First-principles data

crystal  space group  system  method  solution energy of Os [eV]  Os dissolution enthalpy under solute-saturated conditions [eV]  ΔV per Os atom [Å³]
FeCo8  I4/mmm  Os at infinite dilution  r²SCAN  0.49  0.49  4.1